Computed values

We ran r2SCAN+rVV10 on hexagonal BiRb₃ and found that its C11 is 21.1 GPa, its C12 is 9.5 GPa, its C13 is 3.3 GPa, its C33 is 23.6 GPa and its C44 is 3.7 GPa.